Computed values

HSE06 hybrid DFT predicts that wurtzite AlN alloyed with In at 33.3% of the cation sites (zero pressure, one Al₃₂In₁₆N₄₈ SQS, single-domain state) (remark: not checked against measurements) has a piezoelectric constant e33 of 1.28 C/m², a piezoelectric constant e31 of -0.58 C/m², a piezoelectric constant e15 of -0.38 C/m² and a piezoelectric constant e31,f of a clamped film of -0.98 C/m². r2SCAN+rVV10 predicts that polar Pca2₁ ZrO₂ with cation-site fractions of 6.25% Ca and 6.25% W (fully relaxed (zero stress), one Zr₂₈Ca₂W₂O₆₄ SQS realization, single ferroelectric domain, Voigt axes 1 ∥ long lattice vector and 3 ∥ P counted from fluorite) (remark: not checked against measurements) has a piezoelectric constant e33 of -1.82 C/m², a piezoelectric constant e31 of -2.08 C/m², a piezoelectric constant e32 of -1.96 C/m², a piezoelectric constant e15 of -0.27 C/m² and a piezoelectric constant e24 of 0.76 C/m². HSE06 hybrid DFT gives wurtzite GaN with O on 12.5% of the anion sites and compensating vacancies on 4.17% of the cation sites (stress-free, Ga46N42O6 cell, single domain) (remark: not checked against measurements) a piezoelectric constant e33 of 0.78 C/m², a piezoelectric constant e31 of -0.41 C/m², a piezoelectric constant e15 of -0.30 C/m² and a piezoelectric constant e31,f of a clamped film of -0.61 C/m². r2SCAN+rVV10 predicts that wurtzite AlN alloyed with Lu at 16.7% of the cation sites ((0001) film, equibiaxial strain +3%, one SQS realization (Al₄₀Lu₈N₄₈), single polarization domain) (remark: not checked against measurements) has a piezoelectric constant e33 of 2.56 C/m², a piezoelectric constant e31 of -0.57 C/m², a piezoelectric constant e15 of -0.12 C/m² and a piezoelectric constant e31,f of a clamped film of -1.85 C/m².